Simulation summary

gaseous ZrCl3(Me-amd)⁻ (doublet, anion of: trichloro(N,N'-dimethylacetamidinato)zirconium) was studied in ωB97X-D3(BJ), where its max. bond angle Cl-Zr-N equals 134 deg and its N-Zr-N bond angle equals 60 deg.

Within ωB97X-D3(BJ), gaseous ZrCl4(NH3) (name: amminetetrachlorozirconium) is found to have a max. bond angle Cl-Zr-N of 180 deg.